Calculated properties

[r²SCAN on r²SCAN+rVV10 geometries] dried amorphous SiO2, with strained, exposed Si and 1.4 free OH per nm², surface O atom (bonded to Si, and to Al of the adsorbate; 1.7 Å below the adsorbate-free surface's top heavy atom) beside reacted AlCl3 (split into AlCl2 (on O) and Cl (on Si)), coverage 0.69 per nm² (remark: one small patch, and a learned potential made the glass; the surface is metastable, as it has a lower form; other products may be lower): Bader charge of O (ground state) = -1.62 e, Bader charge of O (with the core hole, counting its charge) = -0.90 e
[r²SCAN on r²SCAN+rVV10 geometries] pristine monoclinic HfO2(001), surface O atom (bonded to 2 Hf, and to Mo of the adsorbate; 0.1 Å above the adsorbate-free surface's top heavy atom) beside intact adsorbed MoO2Cl2, coverage 0.95 per nm² (remark: the surface is metastable, as it has a lower form; partly dissociated, with a bond stretched by over 18%; at best metastable, as a reacted form is lower; a bond of the surface opens): Bader charge of O (ground state) = -1.19 e, Bader charge of O (with the core hole, counting its charge) = -0.76 e